DFT results

Compound  Symmetry  Method  Magnetic moment per atom [μB per atom]  experimental value
CoPt  Pmma, no. 51  r²SCAN  1.28  CoPt (tetragonal, P4/mmm): saturation moment per atom 1.18 μB
tungsten phosphide  I41md, no. 109  r²SCAN  0.00  -
Re6OsIr  P-3m1, no. 164  r²SCAN  0.00  -
Be3MnS4  I-42m  r²SCAN  0.00  -